Simulation summary

wurtzite Al0.67Sc0.33N with 25% Ga on the cation sublattice, zero stress, one Al20Sc16Ga12N48 special quasirandom structure (SQS) | LDA (remark: the same calculation in r2SCAN+rVV10 missed its lab check) | k_t²: 19.1 %
wurtzite AlN with O on 6.25% of the anion sites and compensating vacancies on 2.08% of the cation sites, (0001) film at +2% biaxial strain, Al47N45O3 cell | r2SCAN+rVV10 (remark: this method missed its lab check) | k_t²: 11.8 %
wurtzite Zn0.67Mg0.33O doped with Sc (4.17% of cation sites), charge-compensated by cation vacancies (2.08% of cation sites), zero stress, one Zn29Mg16Sc2O48 special quasirandom structure (SQS) | r2SCAN+rVV10 (remark: not checked against measurements; functionals disagree widely) | k_t²: 20.7 %
wurtzite GaN with In on 33.3% of the cation sites, (0001) film at -2% biaxial strain, one quasi-random Ga32In16N48 cell | GGA-PBEsol (remark: not checked against measurements) | k_t²: 1.2 %
wurtzite Zn0.67Mg0.33O with Ce on 2.08% of the cation sites and compensating vacancies on 2.08% of the cation sites, stress-free, one quasi-random Zn30Mg16CeO48 cell | r2SCAN+rVV10 (remark: not checked against measurements) | k_t²: 14.1 %
wurtzite AlN with 4.17% Yb on the cation sublattice, zero stress, one Al46Yb2N48 special quasirandom structure (SQS) | r²SCAN (remark: the same calculation in r2SCAN+rVV10 missed its lab check) | k_t²: 7.3 %
Mg-Hf co-doped wurtzite AlN with 8.33% Mg and 8.33% Hf on the cation sites, (0001) film, equibiaxial strain +3%, one SQS realization, cell contents Al40Mg4Hf4N48 | GGA-PBEsol (remark: the same calculation in r2SCAN+rVV10 missed its lab check) | k_t²: 28.6 %
wurtzite AlN with 8.33% La on the cation sublattice, (0001) film, equibiaxial strain +3%, one SQS realization, cell contents Al44La4N48 | LDA (remark: the same calculation in r2SCAN+rVV10 missed its lab check) | k_t²: 17.0 %
wurtzite Al0.75Sc0.25N with 8.33% Ga on the cation sublattice, (0001) film, equibiaxial strain -2%, one SQS realization, cell contents Al32Sc12Ga4N48 | LDA (remark: the same calculation in r2SCAN+rVV10 missed its lab check) | k_t²: 8.7 %
wurtzite AlN with 33.3% Y on the cation sublattice, (0001) film, equibiaxial strain -1%, one SQS realization, cell contents Al32Y16N48 | GGA-PBEsol (remark: the same calculation in r2SCAN+rVV10 missed its lab check) | k_t²: 12.9 %
wurtzite ZnO doped with Sc (4.17% of cation sites), charge-compensated by cation vacancies (2.08% of cation sites), zero stress, one Zn45Sc2O48 special quasirandom structure (SQS) | GGA-PBEsol (remark: not checked against measurements; functionals disagree widely) | k_t²: 16.3 %
Be-Hf co-doped wurtzite GaN with 25% Be and 25% Hf on the cation sites, zero stress, one Ga24Be12Hf12N48 special quasirandom structure (SQS) | HSE06 (remark: not checked against measurements) | k_t²: 8.1 %
Mg-Si co-doped wurtzite Al0.67Sc0.33N with 4.17% Mg and 4.17% Si on the cation sites, zero stress, one Al28Sc16Si2Mg2N48 special quasirandom structure (SQS) | r²SCAN (remark: the same calculation in r2SCAN+rVV10 missed its lab check) | k_t²: 19.0 %
wurtzite Al0.83Sc0.17N with 16.7% In on the cation sublattice, zero stress, one Al32Sc8In8N48 special quasirandom structure (SQS) | LDA (remark: the same calculation in r2SCAN+rVV10 missed its lab check) | k_t²: 10.5 %
In-substituted wurtzite AlN (8.33% of all cation sites) with neighboring c-plane cation layers filled one by one, fully relaxed Al44In4N48 supercell | r2SCAN+rVV10 (remark: this method missed its lab check) | k_t²: 6.1 %
wurtzite AlN with 20.8% B on the cation sublattice, zero stress, one Al38B10N48 special quasirandom structure (SQS) | r2SCAN+rVV10 (remark: this method missed its lab check) | k_t²: 2.4 %